Calculated properties

| crystal | system | functional | remark | quadrupole coupling C_Q of ⁶⁷Zn [MHz] |
|---|---|---|---|---|
| a-InGaZnO4 cooled at a rate of 270 × 10¹² K/s | Zn atom (bonded to 4 O at 1.99 to 2.05 Å), non-defective cell, melt-quench realization 4 | r2SCAN with semicore states | such values missed their lab check; a learned potential made the glass | 24.2 |